First-principles data

We ran r2SCAN+rVV10 with HSE06 band edges on Ir(111) on Zr-ended SrZrO3(010) (orthorhombic perovskite structure) and found that its φ_Bn is 2.56 eV.
We ran r2SCAN with hybrid band edges on InAs with an a-Ca0.6Hf0.4O1.4 overlayer (remark: a learned potential made the glass; this method failed its lab check) and found that its electron injection barrier is 3.398 eV and its hole injection barrier is 2.322 eV.
When Zr3In in contact with Ge(110) is calculated with r2SCAN with HSE06 band edges (remark: this method failed its lab check), the φ_Bn is 0.44 eV and the φ_Bp is 0.21 eV.
When Pt3Te4(0001)/LaCuOS(001) is calculated with r2SCAN+rVV10 with HSE06 band edges (remark: this method failed a lab check: a barrier's change between two metals on one substrate), the φ_Bn is 2.26 eV and the φ_Bp is 0.59 eV.
We ran r2SCAN with HSE06 band edges on Pd2B in contact with InP(001) (remark: this method failed its lab check) and found that its φ_Bn is 0.42 eV and its φ_Bp is 0.91 eV.
We ran r2SCAN+rVV10 with HSE06 band edges on CuAl2(211)/CuPN2(110) (remark: this method failed a lab check: a barrier's change between two metals on one substrate) and found that its φ_Bn is 2.03 eV and its φ_Bp is 1.26 eV.
We ran r2SCAN with hybrid band edges on amorphous Al0.7La0.3O1.5 on InGaAs2 (remark: a learned potential made the glass; this method failed its lab check) and found that its electron injection barrier is 3.164 eV and its hole injection barrier is 2.801 eV.
When GaN with an a-Be0.6Si0.4O1.4 overlayer is calculated with r2SCAN with hybrid band edges (remark: a learned potential made the glass; this method failed a lab check: barrier for electrons), the electron injection barrier is 3.76 eV.
When amorphous Ga0.9Al0.1O1.09N0.27 on GaN is calculated with r2SCAN with hybrid band edges (remark: a learned potential made the glass; this method failed a lab check: barrier for electrons), the electron injection barrier is 0.285 eV.
When As in place of Si at the interface of Y3Si5(0001) on Si(111) (1.3×10¹⁴ per cm²) is calculated with HSE06 (remark: a lone dopant may differ; an idealized interface; the same calculation in r2SCAN failed its lab check), the n-type Schottky barrier height is 0.18 eV and the Schottky barrier height for holes is 0.97 eV.
When TiSi in contact with Si(001), with As segregation is calculated with r2SCAN with HSE06 band edges (remark: this method failed its lab check), the φ_Bn is 0.36 eV and the φ_Bp is 0.76 eV.
When 1L-WSe2 with an a-Ta0.7La0.3O2.2 overlayer is calculated with r2SCAN with hybrid band edges (remark: a learned potential made the glass; this method failed its lab check), the electron injection barrier is 1.087 eV and the hole injection barrier is 2.877 eV.
We ran r2SCAN on NiSi0.5Ge0.5(10-1)/Si0.5Ge0.5(111) interface with In substituted for Ge or Si (1.88×10¹⁴ per cm²) (remark: an idealized interface; this method failed its lab check) and found that its n-type Schottky barrier height is 0.45 eV and its Schottky barrier height for holes is 0.15 eV.
When Pd(111)/rhombohedral perovskite-type LaAlO3(11−20) is calculated with r2SCAN+rVV10 with HSE06 band edges, the φ_Bn is 2.26 eV.
We ran r2SCAN with hybrid band edges on amorphous Ga0.8Al0.2O1.09N0.27 on 4H-SiC (remark: a learned potential made the glass; this method failed a lab check: barrier for electrons) and found that its electron injection barrier is -0.943 eV.
We ran r2SCAN+rVV10 with HSE06 band edges on Pnma ZrGe(110) on F-43m ZnSe(110) (remark: this method failed a lab check: a barrier's change between two metals on one substrate) and found that its φ_Bn is 1.09 eV and its φ_Bp is 1.25 eV.